Simulation summary

isolated neutral Fe–Ga atom pair, CM-frame energies, classical scattering off the repulsive wall of the lowest electronic state found; scalar-relativistic ωB97M-V (remark: not checked against measurements); momentum-transfer cross section (at 100 eV): 3.56 Å²; momentum-transfer cross section (at 300 eV): 2.19 Å²; momentum-transfer cross section (at 1000 eV): 1.13 Å²; momentum-transfer cross section (at 3000 eV): 0.584 Å²
an isolated pair of neutral K and Au atoms, lowest electronic state found, classical scattering by the repulsive part of the potential, by centre-of-mass energy; scalar-relativistic MP2 (remark: not checked against measurements); momentum-transfer cross section (at 100 eV): 4.40 Å²; momentum-transfer cross section (at 300 eV): 2.75 Å²; momentum-transfer cross section (at 1000 eV): 1.52 Å²
an isolated pair of neutral H and Fe atoms, lowest electronic state found, classical scattering by the repulsive part of the potential, by centre-of-mass energy; scalar-relativistic Hartree-Fock (remark: not checked against measurements); momentum-transfer cross section (at 100 eV): 0.757 Å²; momentum-transfer cross section (at 300 eV): 0.350 Å²; momentum-transfer cross section (at 1000 eV): 0.121 Å²; momentum-transfer cross section (at 3000 eV): 0.0347 Å²
an isolated pair of neutral In and W atoms, lowest electronic state found, classical scattering by the repulsive part of the potential, by centre-of-mass energy; scalar-relativistic CCSD(T) (remark: not checked against measurements; less sure, as one determinant describes the pair poorly); momentum-transfer cross section (at 100 eV): 5.51 Å²; momentum-transfer cross section (at 300 eV): 3.54 Å²
isolated neutral N–Co atom pair, CM-frame energies, classical scattering off the repulsive wall of the lowest electronic state found; scalar-relativistic CCSD(T) (remark: not checked against measurements; less sure, as one determinant describes the pair poorly); momentum-transfer cross section (at 1000 eV): 0.550 Å²; momentum-transfer cross section (at 3000 eV): 0.231 Å²
isolated neutral Li–Y atom pair, CM-frame energies, classical scattering off the repulsive wall of the lowest electronic state found; scalar-relativistic r2SCAN (remark: not checked against measurements); momentum-transfer cross section (at 100 eV): 2.10 Å²; momentum-transfer cross section (at 300 eV): 1.04 Å²; momentum-transfer cross section (at 1000 eV): 0.428 Å²; momentum-transfer cross section (at 3000 eV): 0.156 Å²
isolated neutral Cl–Pb atom pair, CM-frame energies, classical scattering off the repulsive wall of the lowest electronic state found; scalar-relativistic CCSD(T) (remark: not checked against measurements); momentum-transfer cross section (at 100 eV): 4.69 Å²; momentum-transfer cross section (at 300 eV): 2.85 Å²; momentum-transfer cross section (at 1000 eV): 1.53 Å²
an isolated pair of neutral F and K atoms, lowest electronic state found, classical scattering by the repulsive part of the potential, by centre-of-mass energy; scalar-relativistic Hartree-Fock (remark: not checked against measurements); momentum-transfer cross section (at 100 eV): 2.27 Å²; momentum-transfer cross section (at 300 eV): 1.29 Å²; momentum-transfer cross section (at 1000 eV): 0.597 Å²; momentum-transfer cross section (at 3000 eV): 0.237 Å²
isolated neutral Sr–Nb atom pair, CM-frame energies, classical scattering off the repulsive wall of the lowest electronic state found; scalar-relativistic CCSD(T) (remark: not checked against measurements; less sure, as one determinant describes the pair poorly); momentum-transfer cross section (at 100 eV): 4.94 Å²; momentum-transfer cross section (at 300 eV): 3.11 Å²; momentum-transfer cross section (at 1000 eV): 1.66 Å²; momentum-transfer cross section (at 3000 eV): 0.858 Å²
isolated neutral Co–Ir atom pair, CM-frame energies, classical scattering off the repulsive wall of the lowest electronic state found; scalar-relativistic PBE0 (remark: not checked against measurements); momentum-transfer cross section (at 100 eV): 4.04 Å²; momentum-transfer cross section (at 300 eV): 2.68 Å²; momentum-transfer cross section (at 1000 eV): 1.57 Å²; momentum-transfer cross section (at 3000 eV): 0.888 Å²
isolated neutral O–Lu atom pair, CM-frame energies, classical scattering off the repulsive wall of the lowest electronic state found; scalar-relativistic PBE0 (remark: not checked against measurements); momentum-transfer cross section (at 100 eV): 2.67 Å²; momentum-transfer cross section (at 300 eV): 1.69 Å²; momentum-transfer cross section (at 1000 eV): 0.892 Å²; momentum-transfer cross section (at 3000 eV): 0.435 Å²
isolated neutral S–Sn atom pair, CM-frame energies, classical scattering off the repulsive wall of the lowest electronic state found; scalar-relativistic ωB97M-V (remark: not checked against measurements); momentum-transfer cross section (at 100 eV): 4.14 Å²; momentum-transfer cross section (at 300 eV): 2.49 Å²; momentum-transfer cross section (at 1000 eV): 1.31 Å²; momentum-transfer cross section (at 3000 eV): 0.631 Å²
an isolated pair of neutral Rb and Sn atoms, lowest electronic state found, classical scattering by the repulsive part of the potential, by centre-of-mass energy; scalar-relativistic ωB97M-V (remark: not checked against measurements); momentum-transfer cross section (at 100 eV): 5.37 Å²; momentum-transfer cross section (at 300 eV): 3.27 Å²; momentum-transfer cross section (at 1000 eV): 1.81 Å²; momentum-transfer cross section (at 3000 eV): 0.949 Å²
isolated neutral Fe–Ge atom pair, CM-frame energies, classical scattering off the repulsive wall of the lowest electronic state found; scalar-relativistic CCSD(T) (remark: not checked against measurements; a point of its curve is missing; less sure, as one determinant describes the pair poorly); momentum-transfer cross section (at 100 eV): 3.61 Å²; momentum-transfer cross section (at 300 eV): 2.26 Å²
isolated neutral S–Re atom pair, CM-frame energies, classical scattering off the repulsive wall of the lowest electronic state found; scalar-relativistic ωB97M-V (remark: not checked against measurements); momentum-transfer cross section (at 100 eV): 4.02 Å²; momentum-transfer cross section (at 300 eV): 2.52 Å²; momentum-transfer cross section (at 1000 eV): 1.35 Å²; momentum-transfer cross section (at 3000 eV): 0.690 Å²
isolated neutral He–Pt atom pair, CM-frame energies, classical scattering off the repulsive wall of the lowest electronic state found; scalar-relativistic MP2 (remark: not checked against measurements); momentum-transfer cross section (at 100 eV): 1.65 Å²; momentum-transfer cross section (at 300 eV): 0.904 Å²; momentum-transfer cross section (at 1000 eV): 0.400 Å²; momentum-transfer cross section (at 3000 eV): 0.161 Å²